First-principles data

When neutral C in an interstitial position in Pd5La2P2 in P4/mmm (calculated in a cell of 36 atoms) is calculated with r2SCAN+rVV10, the density of states within about 0.4 eV of the Fermi level is 0.324 states/eV per atom.
When Nb on the Cr site in InPt6Cr in P4/mmm (sublattice concentration 1/4) is calculated with r2SCAN+rVV10, the density of states within about 0.4 eV of the Fermi level is 0.756 states/eV per atom, the spin polarisation near the Fermi level is 31.28 %, the net spin moment of the cell is 9.534 μB and the largest spin moment on one atom is 3.191 μB.